First-principles data

AlZn2Li in P-6m2 | r2SCAN | formation enthalpy: 0.0 eV/atom
InGaI2 in Amm2 | r2SCAN+rVV10 | net magnetization: 0.0 μ_B/atom